{"compound": "ordered Ge₀.₅Si₀.₅O₂", "space_group": "P321", "system": "pressure: 9 GPa", "method": "r²SCAN", "electron effective mass [m0]": 0.53}
{"compound": "ordered Sr₀.₅Ca₀.₅CuO₂", "space_group": "P4/mmm", "system": "(001) biaxial strain, ε = -0.5%", "method": "PBE", "atomic volume [Å³ per atom]": 12.9}
{"compound": "ordered MgTe₀.₅S₀.₅", "space_group": "P-4m2", "method": "PBEsol", "remark": "doubtful", "atomic volume [Å³ per atom]": 27.5}
{"compound": "CaTlCl₃", "space_group": "Pm-3m", "system": "at the lattice parameters of CsCaCl₃", "method": "AM05", "theoretical smallest valence-to-conduction band gap at the same k-point [eV]": 4.351}
{"compound": "Sn₃Ge₄Si₅", "space_group": "P3m1", "system": "(0001) biaxial strain, ε = -1.5%", "method": "GFN1-xTB (tight binding)", "atomic volume [Å³ per atom]": 24.8}
{"compound": "Ga5P4Sb", "space_group": "Imm2", "method": "HSE06@PBE", "theoretical band-gap energy [eV]": 1.23}
{"compound": "ordered Zr₀.₅Hf₀.₅O₂", "space_group": "Pmmn", "method": "LDA", "unit cell dimension a [Å]": 3.545, "unit-cell parameter b [Å]": 3.545, "unit cell dimension c [Å]": 10.19, "density ρ [g cm⁻³]": 8.657, "avg. NN distance rNN [Å]": 2.063}
{"compound": "NbNCl", "space_group": "Pmn2₁", "method": "LDA", "density of electronic states g(E) within roughly 0.2 eV on either side of the Fermi level [states/eV per atom]": 0.390}
{"compound": "beta′-AgZn", "space_group": "Pm-3m", "method": "r2SCAN+D3(BJ)", "density of electronic states g(E) within roughly 0.2 eV on either side of the Fermi level [states/eV per atom]": 0.230, "average Fermi velocity [10⁵ m/s]": 14.75}
{"compound": "Al₇YN₈", "space_group": "P3m1", "method": "HSE06@PBE", "theoretical smallest valence-to-conduction band gap at the same k-point [eV]": 3.930}
{"compound": "TiSnPb₂O₆", "space_group": "P4/mmm", "method": "r²SCAN", "directionally averaged hole effective mass (harmonic mean) [m0]": 0.515}
{"compound": "ordered MgS₀.₅Se₀.₅", "space_group": "R-3m", "system": "(11-20) biaxial strain, ε = +2.4%", "method": "PBEsol", "directionally averaged hole effective mass (harmonic mean) [m0]": 0.385, "strain-induced change in total energy [meV per atom]": 9.800, "average in-plane stress (σxx + σyy)/2 (tensile > 0) [GPa]": 3.367}
{"compound": "InBiGaAlSb4", "space_group": "Aem2", "system": "-2% biaxial strain in the (100) plane", "method": "PBEsol", "atomic volume [Å³ per atom]": 33.1}
{"compound": "InAuAgPd₃", "space_group": "P3m1", "method": "PBEsol", "density of electronic states g(E) within roughly 0.2 eV on either side of the Fermi level [states/eV per atom]": 0.365}
{"compound": "NbLi₄O₄", "space_group": "I4/m", "method": "PBE", "atomic volume [Å³ per atom]": 11.0}
{"compound": "Pt₃Co₂Fe₂", "space_group": "I4mm", "method": "EAM (force field)", "remark": "doubtful: it relaxed to a cell whose proportions differ from the given one's by over 8%", "elastic stiffness constant C44 [GPa]": 107.1}
{"compound": "CuS", "space_group": "P4₂/mmc", "method": "PBEsol+D3", "E_form [eV per atom]": -0.18, "experiment": "CuS (P63/mmc): formation enthalpy = -53.1 kJ/mol (298 K)"}
{"compound": "Co₂PBr", "space_group": "P-6m2", "system": "(0001)-plane biaxial strain: -1.5%, cell clamped out of plane", "method": "PBE", "remark": "doubtful", "density of electronic states g(E) within roughly 0.2 eV on either side of the Fermi level [states/eV per atom]": 0.439}
{"compound": "PdCoFe₂", "space_group": "P4/mmm", "system": "under uniaxial strain of +1.6% in the [100] direction", "method": "PBE", "density of electronic states g(E) within roughly 0.2 eV on either side of the Fermi level [states/eV per atom]": 0.707, "average Fermi velocity [10⁵ m/s]": 3.365, "spin polarization near the Fermi level [%]": -60.01, "highest spin moment of any atom [μB]": 2.884, "strain-induced change in total energy [meV per atom]": 1.579, "longitudinal stress in uniaxial tension (+) or compression (−) [GPa]": 2.685}
{"compound": "NaTl2CrF6", "space_group": "Fm-3m", "method": "PBE+U", "atomic volume [Å³ per atom]": 16.0}
{"compound": "CuPt-ordered In₀.₅Ga₀.₅Sb", "system": "(0001) biaxial strain, ε = +2.4%", "method": "PBE", "atomic volume [Å³ per atom]": 34.5}
{"compound": "HfLu₂SiO₇", "space_group": "Cm", "method": "mBJ", "electron effective mass [m0]": 0.53}
{"compound": "SnSiC2", "space_group": "P-4m2", "system": "-1.6% uniaxial strain along [100]", "method": "PBE", "atomic volume [Å³ per atom]": 13.0}
{"compound": "MoW₅TiTa", "space_group": "R3m", "method": "r²SCAN", "atomic volume [Å³ per atom]": 16.1}
{"compound": "orthorhombic TiBaO₃", "system": "under uniaxial strain of +1% in the [010] direction", "method": "HSEsol", "theoretical band-gap energy [eV]": 3.84, "experiment": "unstrained TiBaO3 (P4mm): band gap = 3.25 eV"}
{"compound": "VScAs₂", "space_group": "R-3m", "method": "PBEsol", "unit cell dimension a [Å]": 3.721, "unit cell dimension c [Å]": 17.73, "density ρ [g cm⁻³]": 5.758, "avg. NN distance rNN [Å]": 2.573, "shortest center-to-vertex distance in the V coordination polyhedron [Å]": 2.537, "longest center-to-vertex distance in the V coordination polyhedron [Å]": 2.537}
{"compound": "ordered Mg₀.₂₅Cd₀.₇₅S₀.₅Se₀.₅", "space_group": "Amm2", "system": "(010) biaxial strain, ε = -1.2%", "method": "PBEsol", "longest center-to-vertex distance in the Se coordination polyhedron [Å]": 2.609, "out-of-plane strain ε⊥ for the (010) orientation [%]": 1.248}
{"compound": "ordered In₀.₄Al₀.₆As", "space_group": "C2", "system": "(001) biaxial strain, ε = -1%", "method": "PBE", "atomic volume [Å³ per atom]": 25.4}
{"compound": "Bi2TiAlO6", "space_group": "P4/mmm", "method": "SCAN", "remark": "doubtful: it includes the strain energy of another functional's geometry", "E_form [eV per atom]": -2.18}
{"compound": "Sn2Pb5Si", "space_group": "P3m1", "method": "PET-OMat-S (machine-learned potential)", "atomic volume [Å³ per atom]": 38.4}
{"compound": "hcp Rh", "system": "uniaxial [11-20] strain of +2.4%, laterally clamped", "method": "PBE", "frequency of the lowest Γ-point optical mode (negative values denote imaginary frequencies) [cm^-1]": 142.9}
{"compound": "Al₅Ga₂As₇", "space_group": "C2", "method": "PBE0@PBE", "theoretical smallest valence-to-conduction band gap at the same k-point [eV]": 2.910}